First-principles data

| formula | system | theory | remark | result |
|---|---|---|---|---|
| hydroxylated (0001) surface of α-Al₂O₃ with a bridging OH density of 15.3 nm⁻² | N atom (in a molecule with no bond to the surface; bonded to H, C and Si; donating an H bond to O) of intact adsorbed SiH2(NHtBu)2, coverage 0.73 per nm² | r2SCAN ΔSCF on r2SCAN+rVV10 geometries | its lab check passed, but had no case like this | N 1s binding energy (referenced to the vacuum level of the adsorbate-free surface, calibrated to one measured line) 402.44 eV |
| interstitial H in a non-crystalline In-Hf-Zn mixed oxide (In:Hf:Zn = 3:1:2 by moles of metal) | 145-atom sample no. 3, Fermi level at the conduction band minimum, against ½H2 | HSE06 (relaxed in HSE06) | a learned potential made the glass; the activation energy is too high, to judge by measurements on In-Ga-Zn oxides | ΔE_f(min) + ΔE_m(long-range) for charge state +1 0.35 eV |
| gaseous Pt(CO)2(thf) | name: dicarbonyl(tetrahydrofuran)platinum | binary-encounter-Bethe (BEB) theory on G0W0 levels//ωB97X-D3(BJ) | not checked against measurements | Maxwellian-averaged ionization rate coefficient at an electron temperature of 2 eV 9.5e-16 m³/s; Maxwellian-averaged ionization rate coefficient at an electron temperature of 3 eV 6.4e-15 m³/s; Maxwellian-averaged ionization rate coefficient at an electron temperature of 5 eV 3.7e-14 m³/s; Maxwellian-averaged ionization rate coefficient at an electron temperature of 10 eV 1.8e-13 m³/s |
| a bilayer of MoSiGeN4 (N-Ge-N-Mo-N-Si-N from the bottom) on MoSi2N4 in AbBcBbA CbBaBbC stacking | sites lettered from the bottom, anions in capitals, strained to a common lattice | HSE06-D3(BJ) on r2SCAN+rVV10 geometries | not checked against measurements; sensitive to the layer spacing, which this method didn't relax | E_rel (reference: AbBcBbA BaAcAaB stacking) 54.16 meV per unit cell |